Simulation summary

ZnInGaO4 in R3m, Sr on Ga's site, ordered model, charge -1, no free-carrier scattering, 1e20 defects/cm³, averaged over directions by PBEsol (partly with r2SCAN force constants) + T-matrix and Boltzmann transport (remark: the same calculation in r2SCAN missed its lab check on dopants that give free carriers; the defect's scattering is probably a little low; the real, disordered material conducts heat much less well) => lattice thermal conductivity at 300 K with defect scattering from force-constant changes only 17.7 W/(m K)
gaseous Co(Me-amd)(NH2NH), Me-amd: N,N'-dimethylacetamidinate by ωB97M-V//ωB97X-D3(BJ) (remark: a ground state's spin is unsure) => 2S + 1 of the lowest-energy spin state 4
phosphorus atom replacing tungsten in a free-standing 2H-WSe₂ monolayer by r2SCAN+rVV10 (remark: such values missed their lab check) => charge-state transition level (+/0) referenced to the VBM 0.01 eV, charge-state transition level (+/0) under the CBM 1.69 eV, CTL (+1/0) w.r.t. vacuum -5.34 eV, charge-state transition level (0/-) referenced to the VBM 0.89 eV, charge-state transition level (0/-) under the CBM 0.81 eV, CTL (0/-1) w.r.t. vacuum -4.45 eV
GaN(0001) with three F for every four top Ga atoms, ligand transfer F* + AlCl(CH3)2 → CH3* + AlFCl(CH3), which hands CH3 to a top Ga atom (originally bonded to 3 N and 3 F), 1.40 nm² surface cell by ωB97M-V//r2SCAN+rVV10 (remark: not checked against measurements; the polar slab has an unscreened field) => ΔE from separated reactants to adsorbed products, prior to desorption -4.44 eV, ΔEr between separated reactants and separated products, surface in its lowest-lying structure found -1.01 eV
HfZrO4 in Pc, Fe on Hf's site, polar orthorhombic phase, Hf and Zr in alternate (001) planes, charge +1, spin 5/2, about C1 symmetry, nucleus: Zr with 7 O at 2.03 to 2.25 Å, 3.31 Å from the atom with the most spin by PBEsol on HSE06 geometries (remark: not checked against measurements; a lower, rearranged state exists; not a gapped ground state in this method) => ⁹¹Zr nuclear quadrupole coupling constant (NQCC) 20.0 MHz
gallium zinc oxide (amorphous, 1 Ga per 2 Zn), Zn atom (bonded to 5 O; 3.97 Å from the defect) at an O vacancy holding two H (charge +2; as one H on metal and a hydroxyl; the missing O was bonded to 1 Ga and 3 Zn; nearest metals Ga at 1.7 Å, Zn at 2.1 Å, Zn at 2.3 Å, Zn at 2.9 Å and Ga at 3.4 Å) by DFT-r2SCAN (remark: such values missed their lab check; a learned potential made the glass) => nuclear quadrupole coupling constant C_Q of ⁶⁷Zn -16.9 MHz, quadrupolar asymmetry parameter ηQ 0.70
4H-SiC in P63mc, vanadium (V, which isn't a vacancy) on Si's site next to interstitial C, 4H polytype, charge +1, spin 1, on the quasi-cubic site of Si, about C3v symmetry, nucleus: Si with 4 C at 1.85 to 1.90 Å, 3.21 Å from the atom with the most spin, mean of 6 alike by PBEsol on HSE06 geometries (remark: the ground state is unsure) => Voronoi atomic spin population ρ 0.009 electrons
amorphous In-Zn oxide (In:Zn = 1:3), O atom (bonded to 2 In and 1 Zn; 2.54 Å from the defect) at interstitial H (charge -1; as H on metal; nearest metals Zn at 1.6 Å, In at 1.9 Å, Zn at 2.7 Å, Zn at 3.0 Å and Zn at 3.1 Å) by DFT-r2SCAN (remark: such values missed their lab check; a learned potential made the glass; usually not the lowest form at this charge) => C_Q(¹⁷O) 5.09 MHz, quadrupolar asymmetry parameter ηQ 0.48
stepped Ir(100) surface with a single Zr adatom at a close-packed step by r2SCAN+rVV10 => step-foot site energy referenced to the terrace -0.452 eV
interfacial Ge dangling bond (O₂Ge back-bonds) at the Ge(001)/GeO₂ interface, structural model 2, 1.1 Å into the amorphous GeO2 from interface 1, total charge 0, reaction: Ge-H + H2O → Ge-OH + H2 by DFT-r2SCAN (remark: one path at one site in one model; an end point may not be fully relaxed; only H's modes are counted; not checked against measurements) => ZPE correction to the forward barrier (H) -0.176 eV, zero-point energy correction to the forward activation energy, with deuterium -0.125 eV, zero-point energy correction to the reverse barrier for hydrogen -0.077 eV, zero-point shift of the backward barrier, ²H -0.054 eV, zero-point energy of the products minus that of the reactants, with hydrogen -0.099 eV, zero-point energy contribution to ΔE of reaction, with deuterium -0.070 eV
Mg at the (11-22)[1-100] symmetric tilt grain boundary in hcp Ru, one solute atom per 0.95 nm² by DFT-PBEsol (remark: only its sign in r2SCAN was checked against measurements) => effect of solute on work of separation, per solute atom, Rice-Wang (positive = cohesion-enhancing, negative = embrittling), ground-state solute site on either fracture surface -1.86 eV
bare Co(0001), C atom (bonded to 3 H and C) of intact adsorbed BuOH, coverage 1.19 per nm² by RPBE ΔSCF on r2SCAN+rVV10 geometries (remark: its lab check passed, but had no case like this; the hole is probably overscreened in this small cell) => C 1s binding energy (referenced to the Fermi level, calibrated to one measured line) 284.83 eV
hexagonal La2O3 in P-3m1, Sn on La's site, charge -2, spin 1/2, about C1 symmetry, nucleus: La with 7 O at 2.34 to 3.04 Å, 3.67 Å from the atom with the most spin by DFT-HSE06 (remark: this charge is never the stable one) => Voronoi atomic spin population ρ 0.046 electrons, site-projected net spin of s character (PAW sphere) 0.001 electrons, l = 1 component of the spin population in the atom's PAW sphere 0.002 electrons, Nd↑ − Nd↓ in the atom's PAW sphere 0.011 electrons, f-projected spin magnetization within the atom's PAW sphere 0.005 electrons
In-site Sn with added F close to the a-HfO₂/a-In₂O₃ interface, 3.0 Å deep in a-In₂O₃, measured from interface 1 by DFT-r2SCAN (remark: one site in one model; a metastable level in HSE06; the glass itself may hold the carrier; the same calculation in HSE06 missed its lab check) => (+1/0) charge transition level above the VBM of amorphous In₂O₃ 0.14 eV
substitutional N on an O site near the amorphous Al₂O₃/amorphous InGaZn₄O₇ interface, within a-InGaZn₄O₇, 2.2 Å beyond interface 1, first shell of 4 Zn by HISS (remark: one site in one model; a metastable level in HSE06; the same calculation in HSE06 missed its lab check) => (+1/0) charge transition level above the VBM of amorphous InGaZn₄O₇ 1.14 eV
reaction CHC* → CH* + C* on Sc/Si-terminated ScSi(010) (axes c < a < b) by harmonic transition-state theory on optB88-vdW//rev-vdW-DF2 (remark: the same calculation in rev-vdW-DF2 missed its lab check on barriers) => 200 °C forward rate constant, log10(k/s⁻¹) -4.7, 300 °C forward rate constant, log10(k/s⁻¹) -1.6, 400 °C forward rate constant, log10(k/s⁻¹) 0.6, log10(k_rev/s⁻¹) at 300 °C, per site at unit coverages 3.9
cubic aluminum monophosphide in F-43m, decohesion between adjacent (100) planes by DFT-r2SCAN (remark: this method missed its lab check; may depend on the slab's thickness; leaves out plastic flow and lattice trapping) => mode I critical stress intensity factor from the Griffith criterion, minimized over crack-front directions 0.63 MPa m^0.5, maximum Griffith mode-I fracture toughness over crack-front directions 0.64 MPa m^0.5
AsH₃ on hydroxylated monoclinic HfO₂(001) with 7.6 bridging OH per nm², associative (non-dissociative) adsorption at 0.95 nm⁻² by r2SCAN+rVV10 (remark: not checked against measurements) => adsorbate binding energy Eb (more negative = stronger binding) -0.48 eV
gallium zinc oxide (amorphous, 1 Ga per 1 Zn), Zn atom (bonded to 3 O; to 4 O without the defect; 1.82 Å from the defect) at an O vacancy (charge 0; the missing O was bonded to 4 Zn; nearest metals Zn at 1.8 Å, Zn at 1.8 Å, Zn at 1.9 Å, Zn at 3.0 Å and Ga at 3.3 Å) by DFT-r2SCAN (remark: not checked against measurements; a learned potential made the glass; with the core hole its sign may differ) => initial-state Zn 1s binding energy relative to the average for zinc in the defect-free film 0.64 eV, initial-state ΔBE(Zn 1s) vs. the same atom without the defect 0.56 eV
α-cristobalite SiO₂(101) slab bearing 4.9 single silanols (≡Si-OH) per square nanometer of surface, gain peak (mostly the antisymmetric N-C stretch of CH3 bonded to N; the higher in wavenumber of 2 such) in the infrared difference spectrum (after less before, reacting groups only, field normal to the surface, 20 cm-1 line width) of the step O-H* + HfCp(NMe2)3 → O-Hf(NMe2)3* + CpH, cell area 1.6 nm² by r2SCAN+rVV10 (remark: such values missed their lab check in r2SCAN+rVV10; the product may have lower forms) => vibrational frequency in the harmonic approximation 1167 cm⁻¹
H interstitial at the Σ5 (210)[001] symmetric tilt GB in fcc Cu, 1 H atom per 0.14 nm² of GB, loaded normal to the GB at 0 K, lateral dimensions fixed, 30-site bicrystal, minimum width 3.6 Å, GB spacing 12 Å, strain relative to the clean bicrystal length, tension positive by DFT-r2SCAN (remark: not fully relaxed) => normal stress at 12.75% elongation 9.7 GPa, normal stress at 13.5% elongation 9.1 GPa, normal stress at 15% elongation 9.7 GPa
ferroelectric o-phase (Pca21) ZrO₂ (001) layer between two grounded Mo-terminated MoN (0001) contacts, 8 cation layers thick, NiAs-type MoN strained to match the film, abrupt interfaces, single domain, polarization referenced to cubic fluorite by LDA on r2SCAN+rVV10 geometries (remark: not checked against measurements; the electrode is strained by up to 7.6%) => out-of-plane electric field in the film (negative when opposite to the polarization) 5.0 MV/cm
gas-phase dissociative ionization e⁻ + MoCpCl(CO) → MoCl(CO) + Cp⁺ + 2 e⁻ by CCSD(T)//ωB97X-D3(BJ) (remark: not checked against measurements; a large triples correction) => thermodynamic threshold energy at 0 K 12.36 eV
monoclinic zirconium(IV) oxide, H at an interstitial site paired with a substitutional Y impurity at the Zr site (Hᵢ–Y_{Zr}), charge -1, spin 1/2, about C1 symmetry, nucleus: Zr with 7 O at 2.14 to 2.26 Å and 1 H at 2.35 Å, with the most spin by PBEsol on HSE06 geometries (remark: not checked against measurements; this charge is never the stable one; the sign means little, as η is near 1) => ⁹¹Zr nuclear quadrupole coupling constant (NQCC) 6.70 MHz
V_O near the orthorhombic Hf₀.₅Zr₀.₅O₂(100)/amorphous Al₂O₃ interface, z = 0.1 Å into a-Al₂O₃ (z = 0 at interface 2), bonding neighbors: 2 Al, 1 Hf, 1 Zr by TASK (remark: one site in one model; a lower structure may be missing; the same calculation in HSE06 missed its lab check) => E(+2/0) − Ev, orthorhombic Hf₀.₅Zr₀.₅O₂ 3.98 eV
amorphous phase of Sc₂O₃, one Ne atom, deepest energy well in a single cell, centered 2.47 Å from the closest atom of the undisturbed matrix, with a closest contact of 2.54 Å between Ne and O by r2SCAN+rVV10 (remark: not checked against measurements; a learned potential made the glass) => incorporation energy E_inc (free-gas reference, negative means bound) 0.34 eV, ZPE correction to the solution energy 0.03 eV
aqueous-phase rupture of the Si–N linkage in Si(CH₃)₃-NHSiH₃, a cluster mimicking SiCN, by a pair of HF molecules, reactants plus 3 explicit H2O, preformed etchant complex conc. 1 M, associative mechanism by ωB97M-V/C-PCM//B3LYP-D4 (remark: this method missed its lab check; in ωB97M-V/SMD it lies below a neighboring minimum, so is no barrier from that side) => ΔG of TS2 vs. separated reactants (Si–N cleavage, 25 °C) 21.0 kJ mol⁻¹
first intermediate in the aqueous cleavage of the Si-O bond of Si-OH at a corner of the cube Si8O12, whose other corners bear H (a cluster model of SiO2) by HF2⁻, 3 further explicit waters, etchant at 1 mol/L, associative path; at this point: adduct by ωB97M-V/SMD//B3LYP-D4 => Wiberg bond index of the Si–O bond to the leaving group 0.69, charge of the central Si in Knizia's intrinsic atomic orbital scheme 1.91 e, IAO charge q(O) of the leaving atom -0.87 e, Si-F Wiberg bond order (new bond) 0.46
clean (110) surface of GaP, reaction InCH3(g) → InCH3* (adsorption of a growth species), 1.25 nm² supercell by r2SCAN+rVV10 => change in the cell's outward dipole (with the molecule adsorbed, from the slab before adsorption) 0.24 e Å
Si(110), with one H on each top Si atom, etch step (*Si)(*SiH)2Si• + SF6(g) → (*Si)(*SiH)2SiF + SF5(g) (the dangling bond taking F from SF6), 1.25 nm² cell by HSE06-D3(BJ)//r2SCAN+rVV10 (remark: its k-points omit Γ, so the gap may be too wide) => theoretical gap between the highest occupied and lowest unoccupied levels of the thin slab before reaction, including surface states 1.57 eV, slab HOMO energy vs. vacuum before the reaction step -5.28 eV, E_LUMO − E_vac of the slab before reaction -3.71 eV, theoretical thin-slab band gap including surface states at the transition state 1.21 eV, theoretical band gap Eg of the thin slab after reaction (surface states included, any gas-phase product removed) 2.51 eV, position of the slab's highest occupied electronic level after the step and loss of any gaseous product (vacuum level set to zero) -5.69 eV
bare molybdenum (110) substrate, band of the symmetric C-H stretch of CH3 bonded to three Mo (one mode per cell) at the reacting site after the step AlMe2(OiPr) → AlMe(OiPr)* + Me*, cell area 1.1 nm² by DFT-PBEsol (remark: such values missed their lab check in r2SCAN+rVV10; the product may have lower forms) => vibrational frequency in the harmonic approximation 2612 cm⁻¹
atomic Ni adsorbed on Ni-terminated δ-Ni2Si(100) (axes b < a < c) precovered with 1.9 PF3 per nm², surface cell area 1.05 nm² by rev-vdW-DF2 => shortest Ni–Si bond length between adsorbate and surface 2.31 angstrom, shortest bond from adsorbate Ni to surface Ni 2.35 angstrom